{"compound": "MnCuZnAl", "space_group": "P4mm", "system": "P = 12 GPa", "method": "DFT-LDA", "net magnetic moment μ [μ_B/atom]": 0.5}
{"compound": "C", "system": "sheet", "method": "GFN1-xTB (tight binding)", "average in-plane Young's modulus of the sheet [N/m]": 346.2}
{"compound": "ordered SnSe₀.₅S₀.₅", "space_group": "P4/mmm", "method": "PET-OMat-S (machine-learned potential)", "V/N [Å³ per atom]": 26}
{"compound": "HfTa₃Si₄", "space_group": "Pmm2", "system": "P = 2.5 GPa", "method": "DFT (PBE)", "density of states N(E) averaged over approximately EF ± 0.2 eV [states/eV per atom]": 0.443}